First-principles data

Crystal & Space group & System & Method & Remark & Result \\
\hline
2H-MoTe2 & P63/mmc & interstitial Cu, in the growth that favours it most, with chemical potentials relative to the elements of 0 eV for Cu & r²SCAN+rVV10 with HSE06 band edges + a hydrogenic model with r²SCAN's band mass & a lower state may be missing; not converged with the cell's size; not checked against measurements & defect formation energy of the 0 charge state for E$_F$ at the valence band edge 1.50 eV \\
rhombohedral indium gallium zinc oxide & R3m & K interstitial (K$_{\mathrm{i}}$), under the most favourable growth conditions for the dopant, Δμ_K = -1.24 eV relative to the elemental phase & r²SCAN with HSE06 band edges & a lower state may be missing; not checked against measurements & defect formation energy of the +1 charge state for E$_F$ at the valence band edge 1.52 eV; formation energy with the Fermi level at midgap 3.04 eV \\